Computed values

Task: estimate the DFT (r2SCAN) result for Y6As2P3Te (No. 12).
Answer: bulk modulus 84 GPa

Task: estimate the DFT (r2SCAN) result for Y2Pt3AgSi4 (P-4m2).
Answer: interband ε2 (0.5 eV) 38, interband ε2 (0.75 eV) 27, interband ε2 (1 eV) 19, interband ε2 (1.25 eV) 22, interband ε2 (1.5 eV) 19 and interband ε2 (2 eV) 9.8

Task: estimate the DFT (r2SCAN) result for TiRhGa (P-62m).
Answer: nearest neighbours (Rh–Ga) 2.56 Å and nearest neighbours (Ti–Rh) 2.70 Å

Task: estimate the r²SCAN+U result for Cs2UI4F2 (No. 12).
Answer: net moment 0.22 μB per atom